First-principles data

Formula & Space group & System & Theory & Remark & Result \\
\hline
trigonal Ga2MoTi3 & P-3m1 & - & DFT (PBEsol) & - & net magnetic moment μ 0.00 μ_B/atom \\
triclinic InZn3AgS5 & P1 & (021) face & r2SCAN+rVV10 & a learned potential puts a cut that couldn't be used 0.09 J/m² lower & semilocal EA 4.41 eV; E_vac − E_VBM (semilocal DFT) 6.14 eV \\
cubic Tc2VTi & Fm-3m & (211) face & DFT (r2SCAN) & - & vacuum work function 4.03 eV \\
tetragonal ordered Hg0.5Cd0.5Te & P-4m2 & - & a fit to the RPA's screening (on r2SCAN's bands) & - & screening wave vector 1.12 Å⁻¹ \\